[HSE06] tetradymite (Bi₂Te₂S) (space group No. 166), S-on-Bi antisite: ε(0/+) − E_v = 0.28 eV, donor ionization energy (0/+) = 0.50 eV, acceptor ionization energy (−/0) = 0.32 eV, E_c − ε(−/0) = 0.46 eV
[HSE06] As1 Ir1 Sb1 (space group No. 14), As-site C (remark: further charges may be stable): ε(−/+) − E_v = 0.41 eV, E_c − ε(−/+) = 0.87 eV
[r2SCAN with HSE06 band edges] Ge2 O6 Ti1 (space group No. 15), Ti-site Nb (remark: further charges may be stable): ε(0/+) − E_v = 4.47 eV, donor ionization energy (0/+) = 0.66 eV
[HSE06] 3R-MoSeS, S-site F: ε(0/+) − E_v = 0.68 eV, donor ionization energy (0/+) = 0.69 eV, acceptor ionization energy (−/0) = 1.37 eV, E_c − ε(−/0) = 0.01 eV